DFT results

HSE06 hybrid DFT predicts that a substitutional S impurity at the N site (SN) in P4N3Cl11 (R3) (site fraction 1/6) has a unit cell dimension c of 16.53 Å, an average distance from the dopant site to its 2 nearest neighbors of 2.241 Å and a relative change in volume per atom of 8.567 %.
r2SCAN+SOC gives Si substituting for Al in Hf2Al (I4/mcm) (12.5% Si) a DOS near EF (about ±0.4 eV) of 0.924 states/eV per atom.
HSE06 hybrid DFT predicts that a neutral O vacancy defect (VO) (site 1 of 4) in La5Sn2O12 (C2/m) (38-atom supercell, elemental reference states) (remark: doubtful: it includes the strain energy of another functional's geometry) has a formation energy E_f of -1.35 eV.
DFT (PBEsol) gives MgZnSi2As4 (Ama2) an atomic volume of 22.7 A^3/atom.
HSE06 hybrid DFT predicts that Br substituting for O (site 1 of 3) in Sr2ZnO3 (Pnma) (1 in 24) (remark: doubtful: it includes the strain energy of another functional's geometry) has an energy of substitution of 4.52 eV.
DFT (PBEsol) gives the (100) face of LaRhNiSnAs (P4/nmm) (t_film = 6.4 Å) (remark: doubtful: the cell's symmetry or starting geometry may have kept it from a lower structure) a vacuum work function of 3.95 eV.
WC predicts that MnFeAu8Zn6 (I4/mmm) (remark: doubtful: it includes the strain energy of another functional's geometry) has a formation energy referenced to the P4/mmm phases of MnAu4Zn3 and FeAu4Zn3 of 2.037 meV/atom.
r2SCAN meta-GGA predicts that the (010) face of In2Ga3P4As (Cm) (t_film = 6.0 Å) has a conduction band minimum below the vacuum level of 4.72 eV.
LDA (VWN) predicts that V3Ni (Pm-3n) has a DOS near EF (about ±0.4 eV) of 1.348 states/eV per atom.
HSE06 hybrid DFT predicts that the (11-20) face of ZrNbRuC (P-6m2) (t_film = 4.7 Å) has a vacuum work function of 3.42 eV.
DFT (PBEsol) predicts that a neutral Zn vacancy defect (VZn) (next to 2 Ni and 9 Zn) in NiZn6 (Cmcm) (supercell of 28 atoms) has a DOS near EF (about ±0.4 eV) of 0.314 states/eV per atom.
DFT (PBEsol) predicts that FeCoNiAl (F-43m) has a DOS near EF (about ±0.4 eV) of 0.962 states/eV per atom, a spin polarization near the Fermi level of -58.03 % and a largest on-site spin moment of 2.725 Bohr magnetons.
r2SCAN+SOC gives the neutral C interstitial (C_{i}) in Ca4AuAg2 (R-3m) (28-atom supercell, elemental reference states) (remark: doubtful: it includes the strain energy of another functional's geometry) a formation energy E_f of 1.93 eV.
DFT (PBEsol) gives a (001) film of RhPt2 (about 12 Å thick) a lattice parameter a of 3.870 Å, a b-axis lattice constant of 3.870 Å, an avg. NN distance rNN of 2.705 Å and a distance between the outermost atomic planes of 9.633 Å.
HSE06 hybrid DFT predicts that Ga4SiO8 (C2/m) has a shortest interatomic distance of 1.717 Å.
r2SCAN meta-GGA predicts that the (110) face of Sr3Cu4Al2 (C2/m) (t_film = 12.0 Å) has an avg. NN distance rNN of 2.678 Å, a film thickness t from the outermost nuclear positions of 11.33 Å and a shortest interatomic distance of 2.378 Å.
r2SCAN meta-GGA predicts that the (100) face of MnIr2Ni6 (P-1) (t_film = 8.6 Å) (remark: not the ground state) has a surface energy γ of 2.74 J/m^2.
DFT (PBEsol) predicts that a neutral Sn-on-U antisite in URhSn (P-62m) (27-atom cell, from the pure elements) has a formation energy E_f of 0.25 eV.
r2SCAN meta-GGA gives a substitutional Cu impurity at the Co site (CuCo) in Mg2RuCoSb2 (C2/c) (site fraction 1/4) an energy of substitution of 0.07 eV.
DFT-LDA predicts that a substitutional In impurity at the Mg site (InMg) (site 1 of 3) in Mg5ZnGa6 (Immm) (site fraction 1/15) (remark: doubtful: it includes the strain energy of another functional's geometry) has an energy of substitution of 0.36 eV.
r2SCAN+D3(BJ) predicts that a 2D form of AlPSe3 (R3) (1L nanosheet) has an avg. NN distance rNN of 2.364 Å, a distance between the outermost atomic planes of 3.163 Å and a lattice parameter a of 6.427 Å.
r2SCAN meta-GGA gives Sc substituting for Zr in Zr2Ag3 (I4/mmm) (1 in 10) an energy of substitution of -0.25 eV.
AM05 gives a substitutional Mg impurity at the Ag site (MgAg) (next to 12 Ag) in AuAg7 (Fm-3m) (site fraction 1/28) (remark: doubtful: it includes the strain energy of another functional's geometry) an energy of substitution of -0.67 eV.
r2SCAN meta-GGA gives the (10-10) face of Sc3CoGa3Sn2 (P-62m) (t_film = 12.0 Å) an avg. NN distance rNN of 2.605 Å, a film thickness t from the outermost nuclear positions of 10.46 Å and a shortest interatomic distance of 2.481 Å.